First-principles data

AuF2 (Cmce, no. 64) / vdW-DF2 / density of states within about 0.4 eV of the Fermi energy: 0.484 states/eV per atom
ordered AlSb0.75As0.25 (P-43m, no. 215) / PBEsol / Vickers hardness (empirical model): 4.687 GPa / speed of sound (longitudinal, polycrystalline): 4.887 km s⁻¹ / transverse wave speed cT in a polycrystalline solid: 2.739 km s⁻¹ / Debye temperature (elastic): 300.7 K
CoPd5 (P-62m, no. 189), +2.25% (10-10) biaxial strain / PBEsol / wavenumber of the lowest-lying optical phonon at the Brillouin zone centre (negative if imaginary): 92.04 1/cm
Nb8Ni3Ru (C2/m), -3% biaxial strain in the (001) plane, other dimensions held / r2SCAN / density of states within about 0.4 eV of the Fermi energy: 0.892 states/eV per atom / ΔE vs. the undeformed cell: 39.54 meV/atom / mean biaxial stress (tension positive): -14.31 GPa
NbWRuC3 (Amm2, no. 38) / LDA / density of states within about 0.2 eV of the Fermi energy: 0.300 states/eV per atom
ordered CsCl0.25Br0.75 (Pm-3m, no. 221), using the Fr4ClBr3 cell parameters / r2SCAN / calculated band-gap energy: 4.85 eV
TlSbF6 (R-3, no. 148) / PBEsol / electron effective mass: 1.02 m_0
HgSiS (Pmn21) / r2SCAN / calculated Eg^dir: 0.623 eV
Co2ZrGe2 (I4/mmm, no. 139) / r2SCAN-L (remark: doubtful: it includes the strain energy of another functional's geometry) / enthalpy of formation: -0.42 eV/atom
Cu3Sn4 (C2/m, no. 12), strained +2.25% in shear between [100] and [010] / PBEsol / density of states within about 0.2 eV of the Fermi energy: 0.350 states/eV per atom / ΔE vs. the undeformed cell: 1.123 meV/atom / τ_shear: 0.778 GPa
Al2Si2O7 (C2/m, no. 12) / TM / electron effective mass: 0.41 m_0
ordered Ba0.5Ca0.5Mg (P4/mmm, no. 123), using the BaSrMg2 cell parameters / HSE06 / calculated band-gap energy: 0.00 eV
WTiSn2S8 (C2/m, no. 12) / r2SCAN / unit-cell parameter a: 12.50 Å / b-axis length: 7.463 Å / c lattice constant: 6.917 Å / volumetric mass density: 4.469 g/cm³ / average nearest-neighbor distance ⟨dNN⟩: 2.448 Å / angle between the a and c axes of the conventional cell: 123.3 degrees
Be2Hg2STe3 (Pmm2), -1% biaxial strain in the (001) plane / PET-OMAD-S+D3(BJ) (machine-learned potential) / volume per atom: 24.4 Å³ per atom
Si2N2O (Cmc2_1, no. 36), -0.8% (100) biaxial strain / GW (G₀W₀@PBEsol) / calculated Eg^dir: 7.230 eV
In5AlN6 (P31m, no. 157) / revTPSS (remark: doubtful: it includes the strain energy of another functional's geometry) / enthalpy of formation: -0.13 eV/atom
RhAl2In (I-4m2, no. 119) / SCAN / enthalpy of formation: -0.34 eV/atom
LaTlSe2 (P63/mmc) / PET-OMAD-S (machine-learned potential) / C44: 19.40 GPa / VRH Poisson's ratio: 0.376 / speed of sound (longitudinal, polycrystalline): 2.692 km s⁻¹ / transverse wave speed cT in a polycrystalline solid: 1.198 km s⁻¹ / Debye temperature (elastic): 128.5 K
SbSeCl (C2/m, no. 12) / r2SCAN+D3(BJ) / volume per atom: 27.5 Å³ per atom
ordered LiCdP0.5As0.5 (R3m, no. 160) / PBEsol (remark: without LO-TO splitting) / highest optical phonon frequency at Γ: 315 1/cm
Ba4TeO3 (Pm-3m, no. 221) / r2SCANh / calculated band-gap energy: 2.69 eV
GaAl2As3 (P3m1, no. 156), -2% (10-10) biaxial strain / PET-MAD-S 1.6 (machine-learned potential) / average lattice thermal conductivity at 300 K: 47.47 W/(m·K) / κph(300 K) perpendicular to the c axis: 51.67 W/(m·K) / c-axis lattice thermal conductivity at 300 K: 39.06 W/(m·K) / direction-averaged lattice contribution to the thermal conductivity at 300 K with every element isotopically pure: 48.05 W/(m·K)
HfScAg8 (P4/m, no. 83) / optB88-vdW / enthalpy of formation: -0.13 eV/atom
YAlO3 (R-3c) / HSE06 / calculated band-gap energy: 6.76 eV